Calculated properties

* BaAg<sub>2</sub>SiS<sub>2</sub>Te<sub>2</sub> (space group C2): DFT-r2SCAN minimum interatomic distance 2.115 angstrom
* SnGeTe<sub>3</sub> (space group P-31m), sheet, 1-layer: BEEF-vdW workfunction 5.23 eV
* (010) In<sub>2</sub>PSb surface (space group P2<sub>1</sub>/m), 11.0 Å slab: DFT (LDA) (remark: doubtful: it includes the strain energy of another functional's geometry) E<sub>surf</sub> 0.55 J/m2
* Zr<sub>2</sub>PtSi<sub>2</sub> (space group C2/m), Hf substitutional on Zr, on 1 of 14 sublattice sites: BEEF-vdW (remark: doubtful: it includes the strain energy of another functional's geometry) energy of substitution 0.24 eV
* Ti<sub>8</sub>Al<sub>3</sub> (space group C2/m), In substitutional on Al (next to 12 Ti), on 1 of 9 sublattice sites: BEEF-vdW density of states N(E) averaged over approximately E<sub>F</sub> ± 0.4 eV 1.113 states/eV per atom
* (101) SrRuGa surface (space group P4/nmm), 11.3 Å slab: optB88-vdW (remark: doubtful: it includes the strain energy of another functional's geometry) E<sub>surf</sub> 1.08 J/m2
* Sc7Ga3N2 (space group Cmmm), neutral N vacancy, 24-atom cell: DFT-r2SCAN density of states N(E) averaged over approximately E<sub>F</sub> ± 0.4 eV 0.605 states/eV per atom
* Mo5Ag (space group C2/m), (100) surface, 7.7 Å film: r²SCAN+SOC E<sub>surf</sub> 2.66 J/m2